Computed values

crystal; symmetry; system; functional; remark; ω_max(Γ) [cm^-1]
LuBiO4; P2_1/c; -; MACE-MPA-0 (machine-learned potential); without LO-TO splitting; 615
MgPd5AlGa; I4mm; -; PET-OMat-S (machine-learned potential); without LO-TO splitting; 287
MnCoNi2Al4; P4/mmm; -; PBEsol; without LO-TO splitting; 398
ScInAl2O6; Cm; at the lattice parameters of InGaAl2O6; r2SCAN; without LO-TO splitting; 793
FeNiAl2; P4/mmm; -; HSE06; without LO-TO splitting; 432
InGeP; R3m; -; PBEsol; without LO-TO splitting; 306
CsBiH; C2/m; -; PBEsol; without LO-TO splitting; 1559
Mg2Cu; Fm-3m; at the lattice parameters of Mg2Ni; PBEsol; without LO-TO splitting; 273
Ta6C; P-31m; -; LDA; without LO-TO splitting; 736
ZnFeIr2; Fm-3m; -; PET-OMat-S (machine-learned potential); without LO-TO splitting; 216
LaPt2Zn2; I4/mmm; -; vdW-DF2; without LO-TO splitting; 179
CaSeF6; C2/m; -; PET-MAD-S 1.6 (machine-learned potential); without LO-TO splitting; 539
Y4Cu2ZnGa; R-3m; -; PBEsol; without LO-TO splitting; 165
LaAu2Cd2; I4/mmm; -; PBEsol; without LO-TO splitting; 145
ZnGa2GeO6; R3; -; PBEsol; without LO-TO splitting; 672
Y4AuAsSe2; P2/m; -; SevenNet-l3i5 (machine-learned potential); without LO-TO splitting; 179
Ta2Cr; I4/mmm; -; MACE-MPA-0 (machine-learned potential); without LO-TO splitting; 232
Pb2CdSnTe4; R3m; -; PET-MAD-S 1.6 (machine-learned potential); without LO-TO splitting; 129
Hf4SiC3; P6_3/mmc; -; PET-OMAD-S (machine-learned potential); without LO-TO splitting; 632
WNbPt2; Cmmm; -; BEEF-vdW; without LO-TO splitting; 199
Pb3Nb2O8; R-3m; -; SevenNet-0 (machine-learned potential); without LO-TO splitting; 826
CaCuOSe; P4/nmm; -; SevenNet-0 (machine-learned potential); without LO-TO splitting; 475
Pt3Pd4; R3; -; PET-OMat-S (machine-learned potential); without LO-TO splitting; 195
Fe2PtNi3; P4/mmm; -; PBEsol; without LO-TO splitting; 287